Computed values

1. TiMo2NbTe4Se4 in Pm: optB88-vdW (remark: doubtful: it includes the strain energy of another functional's geometry) alloy formation enthalpy from the Pmm2 parent compounds TiMo2NbSe8 and TiMo2NbTe8 2.250 meV per atom
2. TiMo2NbTe7Se in Pm: PET-OMat-S (machine-learned potential) (remark: doubtful: it includes the strain energy of another functional's geometry) alloy formation enthalpy from the Pmm2 parent compounds TiMo2NbSe8 and TiMo2NbTe8 5.005 meV per atom